{"compound": "Cu1 Ni2 Pt2 Ru3", "space_group": "Fmmm", "system": "+2% equibiaxial strain in (001), other strain components zero", "method": "PBEsol+DMFT", "largest screened d-shell local moment in the paramagnetic phase [μ_B]": 0.455, "highest instantaneous on-site magnetic moment of the d electrons [μ_B]": 1.639, "quasiparticle mass enhancement": 1.412}